DFT results

[MACE-MPA-0 (machine-learned potential)] monoclinic Ga₂B₃N₂P₃ in Cm: mean atomic volume = 12.6 A^3/atom
[WC] Si3Ge in P-4m2: mean atomic volume = 20.7 A^3/atom